Formula; Symmetry; Method; ε_2^inter(0.5 eV); ε_2^inter(0.75 eV); ε_2^inter(1 eV); ε_2^inter(1.25 eV); ε_2^inter(1.5 eV); ε_2^inter(2 eV)
CaY3S4; I4/mmm; r²SCAN; 65; 23; 6.1; 2.6; 1.4; 0.85